Simulation summary

According to ωB97X-D3(BJ), gaseous SnMe2⁻ (doublet, anion of: dimethyltin) has a stockholder (Hirshfeld) charge on Sn of -0.33 e, a Hirshfeld charge on each CH3 ligand of -0.33 e, a Hirshfeld N_α − N_β for the Sn atom of 0.87 and a Hirshfeld spin population on each methyl ligand of 0.07.
At the ωB97X-D3(BJ) level, gaseous SnMe3(SMe) (name: (methanethiolato)trimethyltin) shows a stockholder (Hirshfeld) charge on Sn of 0.49 e, a Hirshfeld charge on each CH3 ligand of -0.11 e and a Hirshfeld charge on the methanethiolato ligand of -0.17 e.
At the ωB97X-D3(BJ) level, gaseous Sn(NEtMe)⁺ (singlet, cation of: (ethylmethylamido)tin) shows a stockholder (Hirshfeld) charge on Sn of 0.79 e and a q_Hirshfeld(NEtMe) of 0.22 e.
At the ωB97X-D3(BJ) level, gaseous SnMe(vinyl) (name: methyl(vinyl)tin) shows a stockholder (Hirshfeld) charge on Sn of 0.35 e, a charge on the methyl ligand from Hirshfeld population analysis of -0.17 e and a q_Hirshfeld(vinyl) of -0.18 e.
According to ωB97X-D3(BJ), gaseous SnMe(OH)3 (name: trihydroxo(methyl)tin) has a stockholder (Hirshfeld) charge on Sn of 0.74 e, a charge on the methyl ligand from Hirshfeld population analysis of -0.03 e and a sum of the O and H Hirshfeld charges in each hydroxo ligand of -0.24 e.
According to ωB97X-D3(BJ), gaseous SnCl(OH)3⁻ (doublet, anion of: chlorotrihydroxotin) has a stockholder (Hirshfeld) charge on Sn of 0.42 e, a stockholder (Hirshfeld) charge on Cl of -0.46 e, a q_min (Hirshfeld, one OH ligand) of -0.33 e, a highest Hirshfeld charge on an OH ligand of -0.32 e, a Hirshfeld N_α − N_β for the Sn atom of 0.56 and a Hirshfeld N_α − N_β for the Cl atom of 0.16.
According to ωB97X-D3(BJ), gaseous Sn(NEtMe)4⁻ (doublet, anion of: tetrakis(ethylmethylamido)tin) has a stockholder (Hirshfeld) charge on Sn of 0.46 e, a least positive Hirshfeld charge on one ethylmethylamido ligand of -0.39 e, a most positive Hirshfeld charge on one ethylmethylamido ligand of -0.35 e, a Hirshfeld N_α − N_β for the Sn atom of 0.48, a lowest Hirshfeld spin population on one ethylmethylamido ligand of 0.02 and a highest Hirshfeld spin population on one ethylmethylamido ligand of 0.25.
According to ωB97X-D3(BJ), gaseous SnH2Ph (name: dihydrido(phenyl)tin) has a stockholder (Hirshfeld) charge on Sn of 0.29 e, a stockholder (Hirshfeld) charge on each H atom attached solely to the central Sn of -0.09 e, a Hirshfeld charge on the phenyl ligand of -0.10 e, a Hirshfeld N_α − N_β for the Sn atom of 0.77, a Hirshfeld spin population on each terminal H atom bonded to the central Sn of 0.06 and a Hirshfeld spin population on the phenyl ligand of 0.11.